First-principles data

## amorphous ternary oxide containing indium and zinc in a mole ratio of 5 to 1, In atom (with a share of the trapped electrons; neighbours O at 2.10, 2.13 and 2.21 Å; nearest metal Zn at 3.01 Å; 2.43 Å from the defect) at interstitial H (charge -1; as a hydroxyl; nearest metals In at 2.4 Å, In at 2.7 Å, In at 2.8 Å, In at 2.8 Å and Zn at 3.2 Å)
LAK ΔSCF on r²SCAN geometries results
remark: not checked against measurements; a learned potential made the glass; it may ionize in a larger cell; metals trap two of the electrons, and in HSE06 such forms are almost never as stable as charge +1; includes a lasting rearrangement of the glass; without the cell's charged background, about 0.2 eV higher per unit of positive charge
indium 3d core-level binding energy minus its mean value in the film without defects: -0.26 eV

## Ga substituting for Si near the Si₃N₄/GaN interfaces on both polar faces, 4.0 Å into amorphous Si₃N₄ from interface 1 (Ga face, (0001), of GaN), site bonded to 4 N
DFT-HSE06 results
remark: one site in one model; a metastable level; its rebonding leaves an atom further out short of a bond; involves a charge at which the stack's own anions bond to each other; this method missed its lab check
energy of the +1/0 transition level relative to the valence-band edge of GaN: 1.23 eV
E_C − E_t (+1/0, GaN): 1.98 eV
defect level (+1/0) above E_V of a-Si₃N₄: 0.82 eV
(+1/0) charge transition level below the CBM of amorphous Si₃N₄: 3.63 eV

## rhombohedral LaAlO3 (R-3c), Mg on Al's site next to interstitial H, charge 0, C1 symmetry, local vibrational mode: the 3rd highest of 4, a bend or wag of H across its bond to O
PBEsol at r²SCAN's lattice results
remark: may depend on the cell's size and k-points
harmonic wavenumber ν̃: 1162 1/cm

## t-BaTiO₃(001) (space group P4mm) between TiN(001) electrodes in short circuit, N = 17 cation planes, BaO-terminated, NaCl-type TiN strained to the film, sharp interfaces, monodomain
r²SCAN+rVV10 results
remark: this method missed its lab check; the electrode is strained by up to 6.1%; carriers spilled into the film in r2SCAN+rVV10, so barriers and fields reflect a pinned band edge, not the interface; electrons in the film probably pin an interface's barrier; includes any change in the interface's bonding
electron barrier with polarization pointing away from the electrode minus that with it pointing toward the electrode: -0.47 eV

## the reaction TiBr4* → TiBr3* + Br* on Al-terminated γ-TiAl(110) precovered with 17.5 Al per nm², 1.37 nm² cell
harmonic transition-state theory on optB88-vdW//rev-vdW-DF2 results
remark: the same calculation in rev-vdW-DF2 missed its lab check on clean surfaces' barriers; may be too fast, as any rise to the separated fragments isn't counted
200 °C forward rate constant, log10(k/s⁻¹): 11.3
300 °C forward rate constant, log10(k/s⁻¹): 11.5
400 °C forward rate constant, log10(k/s⁻¹): 11.7
reactive sticking coefficient at 300 °C (log10): 0.0

## α-cristobalite SiO₂(101) surface with 4.9 single silanol groups per nm², O atom (in C6H18N3O3Zr; bonded to 2 O; accepting an H bond from O) of the adsorbed product of the step O-Zr(NMe2)3* + O3 → O-Zr(NMe2)2(NMeCH2-OOOH)* (earlier: Zr(NMe2)4 binds at O-H and loses NMe2 as HNMe2), surface coverage 0.61 nm⁻²
r²SCAN ΔSCF on r²SCAN+rVV10 geometries results
remark: its lab check passed, but had no case like this; the product may have lower forms
ΔBE_initial(O 1s) vs. substrate peak: 3.31 eV

## AlTiN₂ (I4₁/amd, #141), I at a vacancy trap on the N sublattice, I next to 3 Al, 3 Ti and 10 N, vacancy formation included, I from I2 gas, removed N referenced to the pure element
r²SCAN+rVV10 on rescaled r²SCAN geometries results
remark: not checked against measurements; the small cell strains the trapped impurity, raising its energy
solution energy without ZPE correction: 12.80 eV
dissolution energy with r2SCAN zero-point correction: 12.84 eV

## wurtzite ZnO (P63mc), F on O's site next to Sn on Zn's site, in its lowest form at each charge
DFT-HSE06 results
remark: not checked against measurements
relaxation volume ΔV_rel of the +1 charge state, Fermi energy at the valence band edge: 12.3 Å3
relaxation volume in charge state +1 with the Fermi level at the conduction band minimum: 14.9 Å3
strain derivative of the defect formation energy, dE_f/dε, for biaxial tension in the (001) plane, q = +1, E_F at the VBM: -157 meV/%
minimum ∂E_form/∂ε over orientations, uniaxial tension along [100] with lateral relaxation, charge state +1, Fermi level at E_v: -56 meV/%
upper limit over orientations of the formation energy vs. tensile strain slope, uniaxial stress along [100], charge +1, Fermi energy at the valence band edge: -20 meV/%

## Ru(dmpd)2 adsorbed on Ru(0001) precovered with 7.5 CO per nm², 1.59 nm² cell, dmpd: 2,4-dimethylpentadienyl
rev-vdW-DF2 results
remark: this method missed its lab check on clean surfaces
surface binding energy of the adsorbate, E_b (negative if bound): -1.68 eV
change in E_ads with respect to the pristine surface (positive = less strongly bound): -0.22 eV

## wurtzite AlN (P63mc), Li on Al's site next to interstitial H, charge -1, C3v symmetry, local vibrational mode: the 2nd highest of 2, mostly of atoms other than the defect's H and Li, in a phonon gap
DFT-r2SCAN results
KE(Al)/KE(mode) for Al at 2.57 Å from defect Li (2nd highest ratio of 3 such atoms): 0.03
kinetic energy distribution (KED) fraction for the 3rd most contributing of 3 Al atoms located 2.57 Å from the defect Li: 0.02

## (10-10) surface of hexagonal (P-3m1) La2O3, Δμ_H2O = -1.0 eV (vs. the gas-phase H2O molecule, 0 K), most stable termination identified
r²SCAN+rVV10 results
remark: not checked against measurements
θ_H2O: 10.5 H2O per nm²

## amorphous ternary oxide containing indium and gallium in a mole ratio of 2 to 1, O atom (bonded to 4 In; 3.81 Å from the defect) at an O vacancy (charge 0; the missing O was bonded to 2 In and 1 Ga; nearest metals Ga at 1.6 Å, In at 2.0 Å, In at 2.6 Å, In at 3.1 Å and In at 3.4 Å)
DFT-r2SCAN results
remark: such values missed their lab check; a learned potential made the glass
¹⁷O quadrupole coupling C_Q (eQV_zz/h): -2.82 MHz
EFG asymmetry parameter η: 0.44

## otherwise hydrogen-covered silicon (111) face, band of the Si-H stretch of SiH bonded to three Si (2 modes per cell) beside the reacting site before the step SiH2Cl2(g) → SiHCl2* + H* (at two neighbouring top atoms (bare Si and bare Si)), 1.2 nm² supercell
rev-vdW-DF2 results
average length of the stretching bonds: 1.508 Å

## V_N near the Al₀.₅Ga₀.₅N/GaN(0001) interface, with the Al₀.₅Ga₀.₅N pseudomorphic, d = 6.1 Å into Al₀.₅Ga₀.₅N from interface 1, (0001) Ga-face of GaN abutting Al₀.₅Ga₀.₅N, NN: 2 Al + 2 Ga
TASK results
remark: one site in one model; a metastable level in HSE06; the same calculation in HSE06 missed its lab check
energy of the +3/+2 transition level relative to the valence-band edge of GaN: 0.07 eV

## the gas-phase protolysis SiH3F + H2 → SiH4 + HF
transition-state theory with Eckart tunneling on CCSD(T)//ωB97X-D3(BJ) results
remark: the same calculation in ωB97M-V missed its lab check on rates
log10 k at 100 °C (high-pressure limit, k in cm³ molecule⁻¹ s⁻¹): -46.9
log10 k at 200 °C (high-pressure limit, k in cm³ molecule⁻¹ s⁻¹): -39.4
log10 k at 300 °C (high-pressure limit, k in cm³ molecule⁻¹ s⁻¹): -34.5
log10 k at 400 °C (high-pressure limit, k in cm³ molecule⁻¹ s⁻¹): -31.0

## subsurface H_i in Pd(111), most favorable subsurface site in the 2.15–4.3 Å depth range for the most weakly adsorbed atom at a coverage of 15.1 H atoms per nm² (9 per supercell), the rest left on the surface
rev-vdW-DF2 results
lowest of the three H normal-mode frequencies in a rigid host: 302 1/cm
wavenumber ν̃ of the second highest of three localised hydrogen vibrations in a static lattice: 308 1/cm
highest of the three vibrational frequencies of H (host atoms fixed): 362 1/cm

## atomic H adsorbed on Al/Ni-terminated NiAl(110) precovered with 1.2 iPr-amd per nm², 1.64 nm² cell, iPr-amd: N,N'-diisopropylacetamidinate
RPBE//rev-vdW-DF2 results
remark: the same calculation in rev-vdW-DF2 missed its lab check on clean surfaces
E_f [reference species: H₂(g)]: -0.19 eV

## Br-covered GaAs(110) at a coverage of 11.8 Br atoms/nm², starting from the clean surface, reaction 1/2 Br2(g) → Br(surface), surface unit cell of 1.35 nm²
HSE06//r²SCAN+rVV10 results
remark: r2SCAN+rVV10 missed its lab check on metals; a rebuilt layer, which a real surface needn't reach
average reaction energy from zero to this coverage: -1.16 eV
mean reaction energy between 8.9 nm⁻² and this coverage: -0.73 eV

## protolytic elimination of HF from GaH₂F + H₂ to form GaH₃ in the gas phase
PBE0-D3(BJ)//ωB97X-D3(BJ) results
remark: the same calculation in ωB97M-V missed its lab check on activation energies
enthalpy barrier at 298 K with respect to the free reactants on the singlet potential energy surface: 88.2 kJ mol⁻¹

## interstitial metal impurity, W, in hydrogenated amorphous Si with 10 at.% H, total cell charge +1, mean over cells of the lowest-energy site
DFT-r2SCAN results
remark: a learned potential made the glass; charge or spin leaves the guest in some cells
total spin moment of the cell: 1 μ_B

## Ga_i point defect near the interface of a-Al₂O₃ on a-InGa₃Zn₂O₈, 5.2 Å into the amorphous Al2O3 from interface 2, bonded to 4 O at charge +3, bonded to 1 O at charge +1, Fermi level at the VBM of amorphous InGa3Zn2O8, against α-Ga
DFT-r2SCAN results
remark: one site in one model; not checked against measurements
formation energy for a defect charge of +3: -5.15 eV
formation energy for a defect charge of +2: -2.53 eV
formation energy for a defect charge of +1: -0.34 eV

## amorphous In-Ga-Zn oxide (In:Ga:Zn = 1:2:1), O atom (neighbours Ga at 1.94 Å (which has 4 O), Ga at 2.12 Å (5 O), In at 2.15 Å (6 O), In at 2.30 Å (4 O); 2.18 Å from the defect) at an O vacancy with one H 3.5 Å away (charge -1; as H on metal; the missing O was bonded to 1 In and 2 Ga; the metals nearest to the vacant site are In at 1.5 Å, Ga at 1.7 Å, In at 2.6 Å, Ga at 2.9 Å and Ga at 3.2 Å)
HSE06 on r²SCAN geometries results
remark: such values missed their lab check; a learned potential made the glass; metals trap two of the electrons, and in HSE06 such forms are almost never as stable as charge +1
¹⁷O quadrupole coupling C_Q (eQV_zz/h): 1.23 MHz
EFG asymmetry parameter η: 0.61

## gaseous TiCpCl3, name: trichloro(cyclopentadienyl)titanium
G0W0@ωB97X-D3(BJ)//ωB97X-D3(BJ) results
remark: not checked against measurements
ionization energy of occupied level 1, counted from the highest, degenerate levels grouped: 9.9 eV
ionization energy of occupied level 2, counted from the highest, degenerate levels grouped: 10.9 eV
ionization energy of occupied level 3, counted from the highest, degenerate levels grouped: 11.6 eV
ionization energy of occupied level 4, counted from the highest, degenerate levels grouped: 12.0 eV
ionization energy of occupied level 5, counted from the highest, degenerate levels grouped: 12.5 eV
ionization energy of occupied level 6, counted from the highest, degenerate levels grouped: 12.5 eV

## third transition state in the aqueous cleavage of the Si-O bond of Si(OH)3-OB(OH)2 (a cluster model of borosilicate glass) by H3PO4 with H3O⁺, 3 further explicit waters, etchant at 1 mol/L, its parts already together, associative path; at this point: Si-O breaks
B3LYP-D4/C-PCM results
silicon–oxygen separation along the bond to the leaving group: 2.360 Å
absolute value of the imaginary frequency: 93 1/cm

## copper (Cu) (Fm3̄m, #225), Ni-P complex formed by replacing two Cu atoms with one Ni and one P, 4.39 Å pair in a 108-site cell, parent sites 4.37 Å apart, 2 host atoms common to both first shells
DFT-r2SCAN results
V_rel(pair) − ΣV_rel(isolated defects): -0.1 Å3
greatest distance moved by a host atom: 0.04 Å
Bader charge on Ni: -0.06 e
minimum Ni-Cu distance: 2.51 Å
Ni off-site displacement: 0.01 Å
Bader charge on P: -0.57 e

## single adatom of In at a step of type A (square microfacet) on Zn(0001)
transition-state theory on PBEsol with r²SCAN+rVV10's prefactor results
remark: the same calculation in r2SCAN+rVV10 missed its lab check on barriers; the prefactor is assumed, and may be tenfold off; only a scale, as the barrier is under 3 kT
exchange rate per path for step descent at 400 °C: 1e+11 s⁻¹

## an O vacancy near the interface of Al2O3 on 4H-SiC(0001), 0.8 Å into the amorphous Al2O3 from interface 1, the Si face, (0001), of 4H-SiC against Al2O3
DFT-r2SCAN results
remark: one site in one model; a metastable level in HSE06; a lower structure may be missing; the same calculation in HSE06 missed its lab check
thermodynamic transition level ε(+2/+1) relative to the 4H-SiC valence band maximum: 0.66 eV

## the aqueous cleavage of the Ge-Si bond of Ge(OH)3-SiH3 (a cluster model of SiGe) by HF2⁻ with NH4⁺, 3 further explicit waters, etchant at 1 mol/L, its parts already together, associative path
ωB97M-V/SMD//B3LYP-D4 results
remark: this method missed its lab check; ωB97M-V's barriers for Ge and SiGe are far above those from measured etch rates
Gibbs energy of activation at 25 °C taken as the largest increase from the reactants or any preceding minimum: 162.2 kJ mol⁻¹
decadic logarithm of the Eyring–Polanyi rate per bond in s⁻¹ at 25 °C with the pre-formed etchant complex at 1 mol dm⁻³: -15.6

## 4H-carborundum (P6₃mc, #186), complex of antisite C on the Si sublattice and vanadium at the Si position, minimum-energy configuration at every charge state
DFT-HSE06 results
remark: not checked against measurements
relaxation volume ΔV_rel of the -1 charge state, Fermi energy at the valence band edge: -4.2 Å3
relaxation volume in charge state -1 with the Fermi level at the conduction band minimum: -4.5 Å3
strain derivative of the defect formation energy, dE_f/dε, for biaxial tension in the (001) plane, q = -1, E_F at the VBM: 101 meV/%
minimum ∂E_form/∂ε over orientations, uniaxial tension along [100] with lateral relaxation, charge state -1, Fermi level at E_v: 13 meV/%
upper limit over orientations of the formation energy vs. tensile strain slope, uniaxial stress along [100], charge -1, Fermi energy at the valence band edge: 57 meV/%

## gaseous Cu(nacnac)(PF3), name: (N,N'-dimethyl-2,4-pentanediiminato)(trifluorophosphine)copper
binary-encounter-Bethe (BEB) theory on Hartree-Fock orbitals with an ωB97M-V threshold results
remark: not checked against measurements
maximum total electron-impact ionization cross section: 27.6 Å²
E(σ_max) for electron-impact ionization: 90 eV

## Ti5Si3 (P63/mcm), F trapped at a vacancy of Si, F next to 3 Ti
PBEsol on rescaled r²SCAN geometries results
remark: not checked against measurements
interstitial F–vacancy binding energy without zero-point correction (positive = attractive): 0.19 eV
E_b(F–vacancy) for interstitial F (positive = bound, incl. r²SCAN ZPE): 0.19 eV

## monoclinic P21/c HfO₂ (001) sandwiched between O-terminated RuO₂(100) electrodes under short-circuit conditions, 8 cation planes thick, clamped to the polar phase's lattice, twofold axis a along the polar phase's long axis, rutile RuO2 strained to fit the film, single domain, at the wider of its two interfaces
r²SCAN+rVV10 results
remark: not checked against measurements; an electrode reconstructed; an interface reacted; the film reconstructed here
interface distance d from the film's terminal cations to the electrode's first atomic layer: 1.81 Å
out-of-plane buckling of the electrode's atomic layer adjacent to the film: 0.63 Å
σ_Bader (electrode half next to the interface): -1.32 e/nm²
mean Bader charge on the outermost oxygen atoms of the film: -1.15 e
maximum vertical offset Δz of the film's O from its outermost cations (positive toward the electrode): 1.24 Å